Calculated properties

| formula | case | theory | remark | log10 of the desorption rate constant in s⁻¹ (200 °C) | log10 of the desorption rate constant in s⁻¹ (300 °C) | log10 of the desorption rate constant in s⁻¹ (400 °C) |
|---|---|---|---|---|---|---|
| CH$_3$C(O)CHCCH$_2$ adsorbed on η2-CuAl(001) terminated by Al and Cu (axes b < c < a) | - | detailed balance with unit sticking on rev-vdW-DF2 | this method missed its lab check on binding energies | -14.8 | -8.9 | -4.8 |
| CH3 adsorbed on Al/Ru-terminated RuAl(110) | - | detailed balance with unit sticking on rev-vdW-DF2 | this method missed its lab check on binding energies | -6.2 | -2.2 | 0.5 |
| Al(acac)(CH3)2 adsorbed on Al-terminated Ni2Al3(10-11) | acac: acetylacetonate | detailed balance with unit sticking on r2SCAN+rVV10//rev-vdW-DF2 | the same calculation in rev-vdW-DF2 missed its lab check on binding energies | -10.7 | -5.3 | -1.5 |
| AlH$_3$(N(CH$_3$)$_3$)* on Al-terminated NiAl(100) | - | detailed balance with unit sticking on r2SCAN+rVV10//rev-vdW-DF2 | the same calculation in rev-vdW-DF2 missed its lab check on binding energies | -15.0 | -9.3 | -5.3 |
| CHCOH adsorbed on the Rh(100) surface | - | detailed balance with unit sticking on rev-vdW-DF2 | this method missed its lab check on binding energies | -23.8 | -16.5 | -11.4 |
| NH3 adsorbed on Sc/Si-terminated ScSi(010) (axes c < a < b) | - | detailed balance with unit sticking on rev-vdW-DF2 | this method missed its lab check on binding energies | 4.5 | 6.2 | 7.4 |
| Al(CH3CH(CH2)CH3)2Cp adsorbed on Al/Cu-terminated θ-CuAl2(101) | - | detailed balance with unit sticking on rev-vdW-DF2 | this method missed its lab check on binding energies | 4.1 | 6.7 | 8.4 |
| Al(CH$_3$)$_2$Cl/D0_23-ZrAl$_3$(110) (Al-terminated) | - | detailed balance with unit sticking on optB88-vdW//rev-vdW-DF2 | the same calculation in rev-vdW-DF2 missed its lab check on binding energies; some starts fell apart, so it may be short-lived | 3.4 | 5.8 | 7.6 |